First-principles data

Q: What does r2SCAN give for V2CoIr9 (P4/mmm, #123)?
A: The ΔE_f is -0.35 eV atom⁻¹.

Task: estimate the r2SCAN result for Ca2ZnGe2 (C2/m, #12).
Answer: ΔE_f -0.64 eV atom⁻¹

Q: What does r2SCAN+rVV10 give for Cs2RhVS4 (Fddd)?
A: The ΔE_f is -1.16 eV atom⁻¹.

Task: estimate the r2SCAN+rVV10 result for Rb2ThCl4F2 (C2/m).
Answer: ΔE_f -2.95 eV atom⁻¹

Q: What does r2SCAN give for LiSc2SbO6 (R3, #146)?
A: The ΔE_f is -2.81 eV atom⁻¹.

Task: estimate the r2SCAN+rVV10 result for LaAc4S5 (I4/m).
Answer: ΔE_f -2.35 eV atom⁻¹

Task: estimate the r2SCAN result for YRe4B4 (P42/nmc, #137).
Answer: ΔE_f -0.22 eV atom⁻¹

Q: What does r2SCAN give for CrAs3 (Im-3, #204)?
A: The ΔE_f is -0.21 eV atom⁻¹.